Relaxed structures from a DFT study of Be on Ga's site next to a vacancy of N in GaN (P63mc)

They can include metastable forms and reference structures, such as a clean host or a free molecule. Learned potentials proposed many of the starting structures, and made any amorphous part.

A periodic cell (BeGa77N77, charge +1, net moment 1 μB), relaxed in HSE06:
155
Lattice="11.1438 -2.7574 5.1846 -1.592 -8.2721 10.3692 6.3679 -5.5148 -10.3692" pbc="T T T"
N 7.947 -6.42 -8.422
Ga 6.369 -7.36 -7.771
N 6.372 -7.354 -5.821
N 9.56 -7.349 -5.825
N 12.77 -7.344 -5.818
N 4.779 -4.595 -5.806
Ga 6.366 -9.201 -5.184
Ga 4.78 -6.455 -5.165
Ga 7.964 -6.456 -5.165
Ga 11.164 -6.433 -5.19
N 6.365 -9.194 -3.23
N 9.554 -9.19 -3.233
N 12.742 -9.189 -3.232
N 15.936 -9.177 -3.239
N 4.777 -6.435 -3.222
N 7.959 -6.437 -3.222
N 11.149 -6.432 -3.234
N 3.184 -3.673 -3.221
N 6.368 -3.676 -3.228
Ga 4.775 -10.12 -2.596
Ga 7.961 -10.11 -2.596
Ga 11.143 -10.11 -2.594
Ga 14.32 -10.121 -2.596
Ga 6.367 -7.362 -2.582
Ga 9.556 -7.356 -2.59
Ga 12.725 -7.356 -2.595
Ga 4.775 -4.596 -2.583
Ga 7.96 -4.598 -2.583
Ga 15.802 -7.422 -2.525
N 6.249 -12.8 -0.626
N 4.776 -10.249 -0.627
N 7.959 -10.111 -0.642
N 11.144 -10.108 -0.64
N 14.333 -10.108 -0.642
N 3.195 -7.387 -0.632
N 6.358 -7.385 -0.629
N 9.552 -7.355 -0.638
N 12.741 -7.351 -0.642
N 4.77 -4.597 -0.632
N 7.953 -4.605 -0.634
N 11.143 -4.596 -0.637
N 3.161 -1.816 -0.628
Be 4.776 -11.95 -0.485
Ga 14.324 -11.953 -0.002
Ga 7.891 -11.947 -0.027
Ga 11.125 -11.947 -0.006
Ga 3.218 -9.251 -0.028
Ga 6.335 -9.252 -0.027
Ga 9.547 -9.195 -0.003
Ga 12.736 -9.193 0
Ga 4.774 -6.444 -0.003
Ga 7.952 -6.45 -0.002
Ga 11.141 -6.435 0
Ga 14.312 -6.422 0.021
Ga 3.175 -3.666 -0.003
Ga 6.364 -3.678 0.004
Ga 9.547 -3.68 0.001
Ga 1.557 -0.862 -0.026
N 7.939 -11.944 1.946
N 11.139 -11.947 1.949
N 3.19 -9.211 1.945
N 6.363 -9.211 1.946
N 1.592 -6.439 1.95
N 9.55 -14.705 1.957
N 14.329 -11.951 1.953
N 9.547 -9.195 1.953
N 12.739 -9.194 1.954
N 4.776 -6.439 1.955
N 7.961 -6.437 1.954
N 11.146 -6.437 1.953
N 3.181 -3.677 1.953
N 6.368 -3.677 1.957
N 9.553 -3.676 1.955
Ga 9.566 -12.87 2.589
Ga 12.735 -12.868 2.586
Ga 7.966 -10.107 2.598
Ga 11.145 -10.109 2.591
Ga 14.327 -10.117 2.598
Ga 9.556 -7.354 2.592
Ga 12.735 -7.357 2.596
Ga 3.179 -7.34 2.59
Ga 6.374 -7.338 2.59
Ga 1.59 -4.598 2.591
Ga 4.778 -4.595 2.592
Ga 7.964 -4.592 2.593
Ga 11.144 -4.598 2.59
Ga 3.196 -1.85 2.59
Ga 6.375 -1.839 2.594
Ga 6.488 -12.938 2.659
Ga 4.776 -9.97 2.66
N 9.552 -12.865 4.542
N 12.737 -12.869 4.541
N 1.592 -10.109 4.548
N 7.962 -10.11 4.548
N 11.147 -10.113 4.544
N 3.187 -7.356 4.543
N 9.556 -7.351 4.545
N 12.739 -7.362 4.549
N 6.375 -7.348 4.543
N 1.595 -4.596 4.545
N 4.785 -4.592 4.546
N 7.985 -4.571 4.55
N 11.147 -4.597 4.544
N 14.448 -15.558 4.557
N 6.369 -12.868 4.563
N 4.779 -10.109 4.563
Ga 12.806 -14.705 5.156
Ga 11.153 -11.951 5.18
Ga 4.778 -11.948 5.201
Ga 7.979 -11.938 5.202
Ga 3.167 -9.181 5.205
Ga 6.39 -9.177 5.202
Ga 9.562 -9.187 5.183
Ga 12.746 -9.206 5.178
Ga 1.59 -6.434 5.184
Ga 4.779 -6.43 5.186
Ga 7.974 -6.416 5.178
Ga 11.149 -6.432 5.181
Ga 3.189 -3.679 5.183
Ga 6.381 -3.67 5.179
Ga 9.589 -3.62 5.156
N 12.758 -14.702 7.129
N 7.96 -11.951 7.144
N 11.149 -11.954 7.136
N 3.182 -9.191 7.147
N 6.368 -9.19 7.143
N 9.552 -9.193 7.137
N 1.589 -6.435 7.138
N 4.774 -6.434 7.139
N 7.963 -6.432 7.134
N 11.145 -6.43 7.137
Ga 9.554 -12.868 7.781
Ga 12.731 -12.865 7.783
Ga 1.586 -10.104 7.789
Ga 4.775 -10.108 7.786
Ga 7.961 -10.109 7.781
Ga 11.143 -10.113 7.774
Ga 9.553 -7.354 7.773
Ga -0.007 -7.349 7.774
Ga 3.179 -7.348 7.783
Ga 6.366 -7.349 7.779
N 4.768 -10.109 9.735
N 7.954 -10.114 9.729
N 11.145 -10.111 9.725
N 6.358 -7.351 9.732
N 9.549 -7.352 9.725
N 3.15 -7.345 9.738
Ga 11.137 -11.944 10.372
Ga 3.173 -9.185 10.368
Ga 6.364 -9.192 10.369
Ga 9.549 -9.193 10.356
N 11.143 -11.946 12.325
N 6.37 -9.192 12.324
N 9.551 -9.192 12.301
Ga 7.966 -10.108 12.957

A periodic cell (BeGa77N77, charge +2), relaxed in HSE06:
155
Lattice="11.1438 -2.7574 5.1846 -1.592 -8.2721 10.3692 6.3679 -5.5148 -10.3692" pbc="T T T"
N 7.958 -6.428 -8.407
Ga 6.404 -7.363 -7.747
N 4.786 -4.591 -5.881
N 6.366 -7.355 -5.814
N 9.538 -7.36 -5.83
N 12.73 -7.365 -5.834
Ga 6.37 -9.192 -5.166
Ga 4.778 -6.421 -5.192
Ga 7.952 -6.427 -5.186
Ga 11.081 -6.429 -5.182
N 6.358 -9.203 -3.214
N 9.551 -9.19 -3.231
N 12.736 -9.193 -3.222
N 15.922 -9.197 -3.226
N 4.777 -6.43 -3.239
N 7.96 -6.438 -3.235
N 11.152 -6.439 -3.234
N 3.189 -3.671 -3.24
N 6.364 -3.679 -3.241
Ga 15.981 -7.319 -2.659
Ga 7.961 -10.109 -2.585
Ga 11.131 -10.114 -2.585
Ga 14.303 -10.117 -2.556
Ga 6.364 -7.356 -2.596
Ga 9.546 -7.356 -2.589
Ga 12.72 -7.374 -2.558
Ga 4.774 -4.596 -2.593
Ga 7.95 -4.602 -2.607
Ga 4.786 -10.13 -2.529
N 6.27 -12.782 -0.578
N 4.802 -10.242 -0.578
N 7.971 -10.103 -0.635
N 11.147 -10.106 -0.634
N 14.332 -10.114 -0.625
N 3.202 -7.394 -0.634
N 6.361 -7.363 -0.641
N 12.744 -7.357 -0.627
N 9.556 -7.349 -0.637
N 4.769 -4.595 -0.639
N 7.945 -4.609 -0.647
N 11.16 -4.603 -0.641
N 3.153 -1.813 -0.634
Ga 9.549 -3.729 -0.066
Ga 14.338 -11.952 0.016
Ga 7.957 -11.937 0.002
Ga 11.132 -11.939 0
Ga 3.244 -9.238 0.022
Ga 6.374 -9.198 0.001
Ga 9.555 -9.187 0.003
Ga 12.737 -9.198 0.013
Ga 7.953 -6.451 -0.005
Ga 4.775 -6.438 -0.001
Ga 11.149 -6.442 0.003
Ga 14.344 -6.435 -0.009
Ga 3.185 -3.661 0
Ga 6.357 -3.682 -0.01
Ga 1.58 -0.848 0.018
Be 5.186 -11.714 0.169
N 4.81 -11.93 1.816
N 1.599 -6.434 1.949
N 9.55 -3.701 1.945
N 9.551 -14.703 1.954
N 14.346 -11.967 1.974
N 7.969 -11.943 1.958
N 11.147 -11.948 1.957
N 3.19 -9.193 1.965
N 6.376 -9.189 1.955
N 9.558 -9.187 1.957
N 12.746 -9.199 1.96
N 4.778 -6.432 1.954
N 7.961 -6.436 1.955
N 11.15 -6.434 1.958
N 3.183 -3.674 1.954
N 6.367 -3.676 1.953
Ga 6.364 -12.852 2.573
Ga 9.55 -12.863 2.59
Ga 12.74 -12.848 2.576
Ga 4.786 -10.122 2.573
Ga 7.966 -10.106 2.594
Ga 11.147 -10.103 2.587
Ga 14.341 -10.117 2.596
Ga 3.19 -7.351 2.595
Ga 6.363 -7.358 2.585
Ga 9.555 -7.354 2.589
Ga 12.751 -7.358 2.581
Ga 1.599 -4.601 2.598
Ga 4.768 -4.599 2.589
Ga 7.942 -4.607 2.569
Ga 11.164 -4.603 2.577
Ga 3.181 -1.838 2.584
Ga 6.349 -1.847 2.57
N 6.368 -12.863 4.534
N 12.747 -12.856 4.536
N 4.776 -10.117 4.534
N 11.149 -10.091 4.544
N 3.182 -7.351 4.549
N 6.354 -7.361 4.543
N 12.759 -7.368 4.536
N 4.779 -4.592 4.546
N 7.946 -4.593 4.535
N 11.16 -4.597 4.536
N 9.558 -12.868 4.551
N 1.59 -10.107 4.557
N 7.964 -10.106 4.552
N 9.556 -7.343 4.55
N 1.588 -4.599 4.552
Ga 4.775 -11.95 5.175
Ga 7.952 -11.943 5.184
Ga 11.119 -11.897 5.184
Ga 3.191 -9.19 5.184
Ga 6.361 -9.204 5.183
Ga 9.55 -9.188 5.19
Ga 12.765 -9.209 5.183
Ga 7.932 -6.489 5.185
Ga 11.185 -6.488 5.184
Ga 1.596 -6.436 5.199
Ga 4.766 -6.434 5.187
Ga 3.177 -3.682 5.188
Ga 6.349 -3.687 5.208
Ga 12.402 -14.507 5.315
Ga 9.558 -4.069 5.315
N 12.735 -14.703 7.143
N 7.961 -11.95 7.148
N 11.152 -11.952 7.132
N 3.18 -9.189 7.136
N 6.367 -9.192 7.148
N 9.552 -9.19 7.149
N 4.771 -6.432 7.139
N 7.96 -6.425 7.133
N 11.149 -6.43 7.131
N 1.577 -6.436 7.154
Ga 9.559 -12.87 7.771
Ga 12.748 -12.832 7.808
Ga 1.59 -10.105 7.778
Ga 4.764 -10.115 7.762
Ga 7.958 -10.111 7.777
Ga 11.156 -10.106 7.769
Ga 3.176 -7.352 7.777
Ga -0.01 -7.336 7.839
Ga 6.36 -7.347 7.771
Ga 9.555 -7.345 7.77
N 4.754 -10.115 9.723
N 11.158 -10.115 9.72
N 3.174 -7.35 9.732
N 6.367 -7.336 9.73
N 9.556 -7.339 9.719
N 7.957 -10.111 9.777
Ga 6.32 -9.168 10.304
Ga 9.598 -9.166 10.311
Ga 11.148 -11.94 10.384
Ga 3.164 -9.185 10.364
N 11.138 -11.926 12.343
N 6.346 -9.183 12.315
N 9.568 -9.183 12.298
Ga 7.964 -10.109 12.467

A periodic cell (BeGa77N77, charge +1, net moment 1 μB), relaxed in HSE06:
155
Lattice="11.1438 -2.7574 5.1846 -1.592 -8.2721 10.3692 6.3679 -5.5148 -10.3692" pbc="T T T"
N 7.957 -6.428 -8.41
Ga 6.384 -7.356 -7.771
N 4.789 -4.589 -5.871
N 6.365 -7.357 -5.824
N 9.547 -7.356 -5.827
N 12.724 -7.368 -5.834
Ga 6.364 -9.194 -5.172
Ga 4.78 -6.422 -5.197
Ga 7.955 -6.429 -5.192
Ga 11.116 -6.43 -5.182
N 6.356 -9.204 -3.216
N 9.551 -9.191 -3.232
N 12.735 -9.194 -3.231
N 15.921 -9.184 -3.244
N 4.776 -6.431 -3.241
N 7.959 -6.438 -3.237
N 11.151 -6.437 -3.232
N 3.186 -3.672 -3.24
N 6.365 -3.678 -3.238
Ga 15.978 -7.321 -2.656
Ga 7.961 -10.109 -2.586
Ga 11.137 -10.113 -2.589
Ga 14.318 -10.111 -2.58
Ga 6.364 -7.358 -2.598
Ga 9.55 -7.355 -2.593
Ga 12.734 -7.365 -2.583
Ga 4.773 -4.595 -2.596
Ga 7.954 -4.601 -2.603
Ga 4.783 -10.136 -2.528
N 6.277 -12.78 -0.577
N 4.807 -10.234 -0.577
N 7.973 -10.102 -0.635
N 11.149 -10.109 -0.637
N 14.334 -10.114 -0.636
N 3.197 -7.391 -0.635
N 6.362 -7.361 -0.642
N 12.744 -7.355 -0.639
N 9.557 -7.349 -0.64
N 4.764 -4.595 -0.641
N 7.95 -4.603 -0.644
N 11.151 -4.596 -0.637
N 3.153 -1.813 -0.636
Ga 14.337 -11.952 0.012
Ga 7.955 -11.938 0.002
Ga 11.137 -11.946 -0.001
Ga 3.237 -9.244 0.014
Ga 6.373 -9.199 0.001
Ga 9.559 -9.188 0.002
Ga 12.741 -9.195 0.004
Ga 4.772 -6.439 -0.002
Ga 7.956 -6.445 -0.006
Ga 11.149 -6.437 -0.002
Ga 14.342 -6.435 -0.013
Ga 3.175 -3.661 -0.002
Ga 6.357 -3.682 -0.01
Ga 9.547 -3.698 -0.038
Ga 1.57 -0.849 0.012
Be 5.154 -11.731 0.159
N 4.813 -11.928 1.822
N 6.361 -3.68 1.948
N 9.548 -14.705 1.952
N 11.15 -11.951 1.956
N 14.345 -11.965 1.972
N 7.972 -11.943 1.957
N 3.189 -9.194 1.961
N 6.378 -9.187 1.956
N 9.561 -9.189 1.956
N 12.745 -9.197 1.956
N 1.595 -6.435 1.952
N 4.775 -6.435 1.953
N 7.96 -6.438 1.951
N 11.148 -6.432 1.954
N 3.179 -3.674 1.953
N 9.544 -3.695 1.952
Ga 6.363 -12.852 2.569
Ga 9.553 -12.866 2.591
Ga 12.742 -12.857 2.583
Ga 4.786 -10.123 2.569
Ga 7.968 -10.106 2.593
Ga 11.15 -10.109 2.59
Ga 14.338 -10.118 2.595
Ga 3.185 -7.355 2.593
Ga 6.365 -7.356 2.589
Ga 9.556 -7.353 2.589
Ga 12.745 -7.356 2.585
Ga 1.592 -4.599 2.595
Ga 4.765 -4.6 2.587
Ga 7.939 -4.609 2.576
Ga 11.157 -4.599 2.583
Ga 3.178 -1.836 2.587
Ga 6.346 -1.85 2.577
N 6.369 -12.864 4.532
N 9.56 -12.87 4.548
N 12.756 -12.886 4.54
N 1.589 -10.109 4.547
N 4.778 -10.115 4.532
N 7.966 -10.108 4.549
N 11.153 -10.112 4.545
N 3.178 -7.353 4.549
N 6.362 -7.355 4.546
N 12.741 -7.358 4.541
N 9.556 -7.349 4.547
N 4.77 -4.598 4.543
N 7.941 -4.601 4.534
N 11.139 -4.576 4.539
N 1.586 -4.598 4.551
Ga 12.607 -14.653 5.222
Ga 4.779 -11.948 5.176
Ga 7.959 -11.948 5.179
Ga 11.143 -11.939 5.186
Ga 3.188 -9.193 5.179
Ga 6.366 -9.198 5.179
Ga 9.558 -9.193 5.185
Ga 12.754 -9.206 5.183
Ga 7.951 -6.463 5.187
Ga 1.588 -6.436 5.197
Ga 4.768 -6.437 5.185
Ga 11.157 -6.449 5.185
Ga 9.534 -3.82 5.222
Ga 3.176 -3.68 5.185
Ga 6.349 -3.689 5.192
N 12.746 -14.709 7.125
N 7.961 -11.953 7.139
N 11.15 -11.952 7.135
N 3.18 -9.191 7.134
N 6.366 -9.191 7.14
N 9.553 -9.192 7.141
N 4.771 -6.434 7.14
N 7.96 -6.43 7.137
N 11.144 -6.431 7.135
N 1.574 -6.436 7.154
Ga 9.557 -12.869 7.774
Ga 12.744 -12.853 7.784
Ga 1.587 -10.104 7.777
Ga 4.768 -10.112 7.767
Ga 7.959 -10.112 7.77
Ga 11.149 -10.109 7.774
Ga 3.175 -7.353 7.775
Ga 6.363 -7.35 7.774
Ga 9.553 -7.352 7.775
Ga -0.018 -7.335 7.841
N 4.761 -10.112 9.726
N 7.955 -10.113 9.742
N 11.144 -10.111 9.729
N 9.552 -7.353 9.729
N 3.174 -7.35 9.731
N 6.368 -7.347 9.734
Ga 6.346 -9.186 10.332
Ga 9.562 -9.187 10.347
Ga 11.146 -11.941 10.381
Ga 3.167 -9.187 10.364
N 11.138 -11.927 12.341
N 6.349 -9.192 12.322
N 9.54 -9.199 12.326
Ga 7.946 -10.12 12.745

A periodic cell (BeGa77N77), relaxed in HSE06:
155
Lattice="11.1438 -2.7574 5.1846 -1.592 -8.2721 10.3692 6.3679 -5.5148 -10.3692" pbc="T T T"
N 7.938 -6.388 -8.415
Ga 6.372 -7.347 -7.778
N 6.373 -7.354 -5.822
N 9.561 -7.346 -5.822
N 12.773 -7.342 -5.816
N 4.788 -4.59 -5.804
Ga 6.367 -9.195 -5.187
Ga 4.782 -6.436 -5.178
Ga 7.965 -6.437 -5.178
Ga 11.166 -6.433 -5.187
N 6.364 -9.196 -3.232
N 9.555 -9.191 -3.233
N 12.746 -9.187 -3.232
N 15.947 -9.145 -3.232
N 4.778 -6.436 -3.223
N 7.964 -6.438 -3.223
N 11.166 -6.436 -3.23
N 3.184 -3.674 -3.223
N 6.369 -3.676 -3.203
Ga 4.772 -10.121 -2.596
Ga 7.961 -10.11 -2.595
Ga 11.15 -10.106 -2.594
Ga 14.346 -10.086 -2.597
Ga 6.369 -7.362 -2.584
Ga 9.564 -7.354 -2.592
Ga 12.768 -7.351 -2.597
Ga 16.002 -7.308 -2.574
Ga 4.773 -4.597 -2.579
Ga 7.963 -4.601 -2.581
N 6.248 -12.8 -0.633
N 4.776 -10.25 -0.634
N 7.958 -10.111 -0.643
N 11.144 -10.108 -0.639
N 14.336 -10.105 -0.641
N 3.196 -7.39 -0.631
N 6.357 -7.388 -0.628
N 9.553 -7.355 -0.638
N 12.745 -7.351 -0.64
N 4.767 -4.598 -0.626
N 7.954 -4.607 -0.628
N 11.144 -4.597 -0.638
N 3.158 -1.814 -0.627
Be 4.775 -11.95 -0.466
Ga 7.884 -11.947 -0.013
Ga 11.121 -11.948 -0.003
Ga 14.324 -11.947 -0.005
Ga 3.219 -9.257 -0.014
Ga 6.331 -9.257 -0.013
Ga 9.545 -9.196 -0.003
Ga 12.739 -9.192 -0.001
Ga 7.95 -6.454 0.003
Ga 4.774 -6.447 0.002
Ga 11.146 -6.437 -0.002
Ga 14.33 -6.43 0.007
Ga 3.174 -3.662 0.003
Ga 6.363 -3.678 0.005
Ga 9.548 -3.681 0.001
Ga 1.554 -0.857 -0.011
N 9.547 -14.703 1.959
N 7.904 -11.951 1.953
N 11.123 -11.951 1.953
N 14.324 -11.953 1.95
N 3.213 -9.236 1.952
N 6.341 -9.235 1.954
N 9.544 -9.197 1.954
N 12.737 -9.196 1.955
N 1.604 -6.447 1.953
N 4.775 -6.438 1.957
N 7.95 -6.447 1.959
N 11.143 -6.438 1.953
N 3.178 -3.663 1.958
N 6.366 -3.676 1.959
N 9.549 -3.679 1.954
Ga 9.523 -12.866 2.588
Ga 12.726 -12.868 2.588
Ga 6.289 -12.824 2.611
Ga 4.777 -10.198 2.611
Ga 7.953 -10.115 2.591
Ga 11.14 -10.113 2.591
Ga 14.33 -10.119 2.597
Ga 3.197 -7.377 2.588
Ga 6.356 -7.375 2.59
Ga 9.55 -7.357 2.592
Ga 12.736 -7.357 2.595
Ga 1.596 -4.601 2.59
Ga 4.773 -4.594 2.592
Ga 7.959 -4.599 2.595
Ga 11.143 -4.597 2.591
Ga 3.172 -1.817 2.591
Ga 6.369 -1.835 2.597
N 9.549 -12.865 4.544
N 12.737 -12.869 4.54
N 1.594 -10.11 4.546
N 7.962 -10.11 4.547
N 11.147 -10.113 4.545
N 3.189 -7.358 4.544
N 9.556 -7.351 4.546
N 12.74 -7.363 4.55
N 6.376 -7.349 4.546
N 1.596 -4.597 4.545
N 4.785 -4.591 4.548
N 11.147 -4.597 4.543
N 14.448 -15.558 4.55
N 6.361 -12.863 4.565
N 4.78 -10.118 4.565
N 7.987 -4.57 4.552
Ga 12.811 -14.705 5.17
Ga 11.151 -11.954 5.178
Ga 4.779 -11.948 5.223
Ga 7.963 -11.947 5.188
Ga 3.183 -9.192 5.191
Ga 6.375 -9.186 5.188
Ga 9.557 -9.19 5.182
Ga 12.749 -9.209 5.182
Ga 1.594 -6.437 5.18
Ga 4.779 -6.432 5.184
Ga 7.971 -6.416 5.18
Ga 11.149 -6.43 5.182
Ga 3.189 -3.674 5.181
Ga 6.383 -3.668 5.182
Ga 9.592 -3.615 5.171
N 12.794 -14.709 7.137
N 7.962 -11.952 7.142
N 11.153 -11.955 7.135
N 3.182 -9.19 7.145
N 6.369 -9.186 7.142
N 9.555 -9.191 7.137
N 1.588 -6.435 7.135
N 4.774 -6.432 7.14
N 7.968 -6.416 7.137
N 11.149 -6.429 7.138
Ga 9.559 -12.869 7.777
Ga 12.745 -12.873 7.775
Ga 1.586 -10.105 7.786
Ga 4.776 -10.103 7.787
Ga 7.961 -10.11 7.775
Ga 11.149 -10.114 7.771
Ga -0.009 -7.348 7.774
Ga 3.178 -7.349 7.782
Ga 6.372 -7.342 7.776
Ga 9.555 -7.349 7.771
N 4.766 -10.106 9.74
N 7.953 -10.114 9.726
N 11.146 -10.112 9.723
N 9.549 -7.351 9.723
N 3.146 -7.343 9.739
N 6.357 -7.348 9.731
Ga 11.144 -11.948 10.368
Ga 3.17 -9.183 10.372
Ga 6.364 -9.19 10.369
Ga 9.55 -9.193 10.352
N 11.142 -11.946 12.322
N 6.368 -9.193 12.322
N 9.549 -9.194 12.295
Ga 7.965 -10.109 12.959
